Calculated properties

- tetragonal YOCl: vdW-DF3-opt2 net magnetic moment 0.00 μB per atom
- PrRh2IrB2 (P6222): r2SCAN+rVV10 (remark: 4f moments left out) net magnetic moment 0.00 μB per atom
- Ac3Ir (Pnma): r2SCAN net magnetic moment 0.00 μB per atom
- ε-ZrH2: r2SCAN net magnetic moment 0.00 μB per atom
- CaIBr (P21/c): r2SCAN+rVV10 net magnetic moment 0.00 μB per atom
- KLaO2 (P4/nmm): r2SCAN+rVV10 net magnetic moment 0.00 μB per atom
- Mg3NF3 (Pm-3m): r2SCAN net magnetic moment 0.00 μB per atom
- TiTa2S6 (P-31m): r2SCAN+rVV10 net magnetic moment 0.00 μB per atom
- Ba2Pt (R-3m): r2SCAN+rVV10 net magnetic moment 0.00 μB per atom
- Au2TlSb (P-6m2): r2SCAN net magnetic moment 0.00 μB per atom
- LiCdBSe3 (Cc): r2SCAN net magnetic moment 0.00 μB per atom
- KNaTeS2 (Pmn21): r2SCAN net magnetic moment 0.00 μB per atom
- NaScS2 (R3m): r2SCAN+rVV10 net magnetic moment 0.00 μB per atom
- LiTlTe (Pnma): r2SCAN+rVV10 net magnetic moment 0.00 μB per atom
- Cu2MgSiTe4 (I-42m): r2SCAN+rVV10 net magnetic moment 0.00 μB per atom
- KIO2F2 (P-4): r2SCAN net magnetic moment 0.00 μB per atom
- ZrICl (Pm): r2SCAN+rVV10 net magnetic moment 0.00 μB per atom
- tetragonal CrB: r2SCAN (remark: the magnetic order is undecided) net magnetic moment 0.00 μB per atom
- ordered K0.5Li0.5NO3 (P-4): r2SCAN net magnetic moment 0.00 μB per atom
- TaW2 (P-3m1): r2SCAN net magnetic moment 0.00 μB per atom
- α-NaNH2 (Fddd): r2SCAN net magnetic moment 0.00 μB per atom
- Tl3PTeSe2 (Cm): r2SCAN+rVV10 net magnetic moment 0.00 μB per atom
- LaNi4In (Cmmm): r2SCAN net magnetic moment 0.00 μB per atom
- KAgTe (P63/mmc): r2SCAN+rVV10 net magnetic moment 0.00 μB per atom